Calculated properties

otherwise clean (10$\bar{1}$0) surface of GaN subjected to −1.5% strain in the surface plane, reaction NH3(g) + CH3* → NH2* + CH4(g) (exchange with a surface group; the molecule's H atom bonds to the surface group's C atom, and the rest of the molecule stays on the surface) at a surface Ga atom, adjacent N-H group, surface supercell of 1.28 nm² by r2SCAN+rVV10 (remark: the saddle covers only a later part of the step) → Bader charge of the reacting Ga atom at the transition state 1.71 e, Bader charge of the reacting C atom at the transition state -0.44 e, Bader charge of the reacting N atom at the transition state -1.26 e, Bader charge of the reacting H atom at the transition state 0.37 e
clean GaAs(110) surface, reaction As(CH3)3(g) → As(CH3)2* + CH3* (dissociative adsorption; As(CH3)2 goes to the As atom and CH3 to the Ga atom) at two bonded surface atoms (bare Ga and bare As), 1.35 nm² slab cell by r2SCAN+rVV10 → Bader charge of the reacting Ga atom at the transition state 0.88 e, Bader charge of the reacting C atom at the transition state -0.43 e